formula & space group & theory & mean electron effective mass [electron masses] \\
\hline
NaH2I & P21/m & r2SCAN+D3(BJ) & 0.54 \\